According to PBEsol on r2SCAN+rVV10 geometries, a short-circuited metal-insulator-metal stack (metal: Rh(111), insulator: wurtzite GaN(0001)) (8 cation planes thick, fcc Rh strained to fit the film, abrupt single-domain model) (remark: the same calculation in r2SCAN+rVV10 missed its lab check; includes any change in the interface's bonding) has an n-type Schottky barrier for P away from the electrode relative to P toward it of -0.17 eV.